Simulation summary

orthorhombic Ge5Si [#44], ε_[100] = -1%, uniaxial by LDA -> volume 21 Å^3/atom